When a Si atom occupying a Pb lattice site in tetragonal lead(II) titanate (space group P4mm, No. 99) is calculated with DFT-r2SCAN, the unpaired-spin count for q = +2 is 0.0. When the gas-phase dissociative electron attachment e⁻ + PtBr(CO) → Pt(CO)⁻ + Br is calculated with ωB97M-V//ωB97X-D3(BJ) (remark: not checked against measurements; unsure, as CCSD(T) disagrees), the 0 K thermochemical threshold energy is 1.76 eV. When a Pt atom occupying a Zn lattice site in IGZO (space group R3m, No. 160) is calculated with DD-RSH-CAM (remark: a further charge may be stable; the carriers may be the host's own; a charge may not be stable), the maximum stable charge state is 4 e. We ran r2SCAN+rVV10 on the reaction [C2H3O2]* + AlMe3 → Me* + [C2H3O2]AlMe2* (AlMe3 = trimethylaluminium) at a full inhibitor layer of acetic acid (bound by AcOH → C2H3O2* + ½ H2; 7.6 per nm²), less one molecule per cell, on bare (0001) face of ruthenium (surface cell area 1.57 nm²) (remark: not checked against measurements; a higher saddle may lie on the way; an unconfirmed saddle) and found that its ETS relative to the separated reactants is -0.07 eV and its transition-state energy relative to the adsorbed state is 0.62 eV. We ran PBE0-D3(BJ)//ωB97X-D3(BJ) on gaseous Rh(OMe)⁻ (doublet, anion of: methoxorhodium) (remark: a ground state's spin is unsure) and found that its change in electronic energy from doublet to quartet is -0.01 eV. When an O atom (bonded to 2 In and 2 Zn; 3.01 Å from the defect) at interstitial H (charge -1; as H on metal; nearest metals Zn at 1.7 Å, In at 1.9 Å, Ga at 2.4 Å, Zn at 3.2 Å and In at 3.3 Å) in amorphous In-Ga-Zn oxide (In:Ga:Zn = 3:1:2) is calculated with DFT-r2SCAN (remark: such values missed their lab check; a learned potential made the glass; usually not the lowest form at this charge), the ¹⁷O quadrupolar coupling constant C_Q is -2.53 MHz and the quadrupole asymmetry parameter η is 0.44. When one H2O molecule in amorphous Si₄₀O₄₀N₁₈C₁₀H₁₄ cell representing SiOCN with 11 at.% H (lowest-energy site in one cell, centered 1.99 Å from the nearest atom of the pristine glass, shortest contact H–N 1.83 Å) is calculated with r2SCAN+rVV10 (remark: not checked against measurements; the glass is a bond-switching model; for the intact gas, which may also react with the glass), the incorporation energy E_inc (free-gas reference, negative means bound) is -0.74 eV and the change in zero-point energy on dissolution is 0.09 eV. When the reaction Pt(MeCp)(CH3)3* → Pt(MeCp)(CH2)(CH3)2* + H* on Pt(111) is calculated with harmonic transition-state theory on optB88-vdW//rev-vdW-DF2 (remark: the same calculation in rev-vdW-DF2 missed its lab check on barriers), the log10 kf(200 °C) in s⁻¹ is 4.4, the log10 kf(300 °C) in s⁻¹ is 5.9, the log10 kf(400 °C) in s⁻¹ is 6.9, the log10 of the reverse rate constant in s⁻¹ at 300 °C, per site at unit coverages is -5.3 and the log10 of the reactive uptake coefficient per gas-surface collision at T = 300 °C is -0.3. We ran HSE06 on r2SCAN+rVV10 geometries on rock salt AlN with Zn on 4.17% of the cation sites and Si on 4.17% of the cation sites (stress-free, one quasi-random Al44Zn2Si2N48 cell) (remark: this method missed its lab check) and found that its theoretical bandgap energy (counting any defect levels) is 5.17 eV. We ran PBE0-D3(BJ)//ωB97X-D3(BJ) on the gas-phase dissociative ionization e⁻ + As(NMe2) → As⁺ + NMe2 + 2 e⁻ (remark: not checked against measurements; a ground state's spin is unsure; an atom's spin-orbit lowering may be too small) and found that its 0 K thermochemical threshold energy is 12.02 eV. When a self-supporting (011)-cut sheet of orthorhombic HfO₂ (polar space group Pmn2_1, No. 31) made up of 5 layers of cations (indexed on a 3.4 × 5.1 × 3.8 Å cell, with 1 × (OH⁻ added on the positive face and H⁺ added on the negative face) per 43 Å² cell, faces named by its polarization as cut) is calculated with r2SCAN on r2SCAN+rVV10 geometries (remark: not checked against measurements), the energy of the parent bulk crystal relative to the bulk monoclinic (P21/c) phase is 125.0 meV per cation. When HfO₂:Nb,N (Pbcn, Nb cation fraction 3.12%, N anion fraction 1.56%) (fully relaxed, single Hf₃₁NbO₆₃N SQS) is calculated with DFT-PBEsol (remark: not checked against measurements), the ΔE relative to the polar Pca2_1 phase is 58.5 meV per formula unit. When the reaction CH3O* → HCHO* + H* on Co/Si-terminated CoSi(100) is calculated with harmonic transition-state theory on r2SCAN+rVV10//rev-vdW-DF2 (remark: the same calculation in rev-vdW-DF2 missed its lab check on barriers; the energy of spin polarization is rev-vdW-DF2's; the slab's lower magnetic state isn't used), the log10 kf(200 °C) in s⁻¹ is 6.3, the log10 kf(300 °C) in s⁻¹ is 7.4 and the log10 kf(400 °C) in s⁻¹ is 8.1. When Pb₂Rh₃Se₂ (space group R-3m, No. 166) (r2SCAN-relaxed structure) is calculated with DFT-HSE06, the Sharvin conductance per unit area through the (0001) plane is 0.235 ×10¹⁵ S/m², the Sharvin conductance per unit area through the (10-10) plane is 0.258 ×10¹⁵ S/m², the Sharvin conductance per unit area through the (11-20) plane is 0.257 ×10¹⁵ S/m² and the Sharvin conductance per unit area through the (10-11) plane is 0.260 ×10¹⁵ S/m². When Au₃Lu (space group Pmmn, No. 59) (structure optimized with r2SCAN, axes chosen so that b > c > a) is calculated with LAK + Boltzmann transport with a constant mean free path (remark: the same calculation in r2SCAN missed its lab check; the mean Hall coefficient's sign depends on the scattering that is assumed), the 295 K ordinary Hall coeff. (low field, B along a, − for electrons, + for holes) is -0.173 ×10⁻¹⁰ m³/C, the ordinary RH at 295 K (H ∥ b, low-field limit, negative if electron-like) is 0.210 ×10⁻¹⁰ m³/C, the initial slope dρ_H/dB of the ordinary Hall resistivity at 295 K for B ∥ c (negative if electron-like) is 2.66 ×10⁻¹⁰ m³/C and the orientation-averaged normal Hall coefficient at 295 K (low field, negative for n-type conduction) is 0.900 ×10⁻¹⁰ m³/C. When Rh at an interstitial site in diamond cubic elemental silicon (lowest-energy configuration for each charge state) is calculated with DFT-r2SCAN, the defect relaxation volume for q = 0 is 3.5 Å^3, the lowest (most negative or least positive) strain derivative of the formation energy among defect orientations, (001) biaxial tension, q = 0 is -44 meV/%, the upper bound over defect orientations of the formation energy change per unit tensile biaxial strain in the (001) plane, defect charge 0 is 9 meV/%, the dE_f/dε for uniaxial stress ∥ [110] (ε > 0 in tension, q = 0, min. over orientations) is -21 meV/% and the maximum ∂E_form/∂ε over orientations, uniaxial tension along [110] with lateral relaxation, charge state 0 is 12 meV/%. We ran DFT-r2SCAN on polar orthorhombic (Pca21) HfO2 with Cr on 18.8% of the cation sites and compensating vacancies on 4.69% of the O sites (stress-free, one quasi-random Hf26Cr6O61 cell) (remark: not checked against measurements) and found that its ε∞ (mean) is 4.83. We ran rev-vdW-DF2 on the band of the Si-O stretch of O bonded to Hf and Si (mixed with the motion of the slab's own bonds; Hf-O stretch of O bonded to Hf and Si; one mode per cell) at the reacting site after the step O-H* + HfCl4 → O-HfCl3* + HCl on OH-terminated amorphous SiO₂ (4.1 OH nm⁻²) (1.5 nm² surface cell) (remark: such values missed their lab check in r2SCAN+rVV10; one small patch, and a learned potential made the glass; the product may have lower forms) and found that its band position (harmonic approximation) is 1051 cm⁻¹. When an O atom (bonded to 3 In and 1 Zn; 3.40 Å from the defect) at interstitial H (charge -1; as H on metal; nearest metals In at 1.9 Å, In at 1.9 Å, In at 2.5 Å, In at 2.8 Å and Zn at 3.3 Å) in a-In–Ga–Zn–O with cation ratio In:Ga:Zn = 5:1:3 is calculated with HSE06 on r2SCAN geometries (remark: such values missed their lab check; a learned potential made the glass; usually not the lowest form at this charge), the ¹⁷O quadrupolar coupling constant C_Q is -3.68 MHz. When the reaction [C6H6N]* + Mo(NtBu)2(NMe2)2 → NMe2* + [C6H6N]Mo(NtBu)2(NMe2) (Mo(NtBu)2(NMe2)2 = bis(tert-butylimido)bis(dimethylamido)molybdenum) at a full inhibitor layer of aniline (bound by aniline → C6H6N* + ½ H2; 4.5 per nm²) on clean TiN(100) (surface cell area 1.78 nm²) is calculated with r2SCAN+rVV10 (remark: not checked against measurements; from a constrained structure, not a true saddle), the ETS relative to the separated reactants is 5.09 eV. When the breaking of the Si-Ge bond in a cluster model of SiGe, Si(GeH₃)₂F-GeH₃, on reaction with F⁻ in the aqueous phase (3 additional explicit H₂O, etchant at 1 mol L⁻¹, associative reaction path) is calculated with ωB97M-V/SMD//B3LYP-D4 (remark: this method missed its lab check), the Gibbs free energy of the reactant complex relative to the separated reactants at 25 °C is 32.4 kJ/mol, the Gibbs energy change from the separated reactants to the first intermediate (adduct) at 25 °C is 8.3 kJ/mol, the ΔG of TS2 vs. separated reactants (Si–Ge cleavage, 25 °C) is 41.2 kJ/mol, the G(INT2) − G(separated reactants) at 25 °C (bond broken, new group on the center) is 39.7 kJ/mol, the Gibbs energy at 25 °C of the third reaction intermediate (bond broken, new group bonded to the center) minus that of the separated reactants is 44.2 kJ/mol and the G(TS4) − G(separated reactants) for H transfer at 25 °C is 51.6 kJ/mol. We ran transition-state theory on r2SCAN+rVV10 on the reaction Zr(NMe2)4 → Zr(NMe2)3* + NMe2* (with further changes of bonds; Zr(NMe2)4 = tetrakis(dimethylamido)zirconium) on monoclinic ZrO₂(-111), hydroxylated (4.5 bridging OH per nm²) (cell footprint 1.33 nm², gas pressure set to 10 Pa) (remark: this method missed its lab check on sticking probabilities; a lower path may exist; includes a rearrangement of the surface; with estimated vibrations) and found that its log10 of the prefactor of the reaction from the adsorbed state in s⁻¹ at 250 °C is 13.4 and its log10 of the rate constant from the adsorbed state in s⁻¹ at 250 °C is -0.2. We ran optB88-vdW//rev-vdW-DF2 on CHCC(ads) on IrAl(110) with Al/Ir termination (remark: the same calculation in rev-vdW-DF2 missed its lab check) and found that its energy of formation from CH₄(g) and H₂(g) is 5.25 eV. We ran B2GP-PLYP-D3(BJ)//ωB97X-D3(BJ) on the gas-phase dissociative ionization e⁻ + IrO2H → Ir(O)H + O⁺ + 2 e⁻ (remark: not checked against measurements) and found that its 0 K thermochemical threshold energy is 19.90 eV.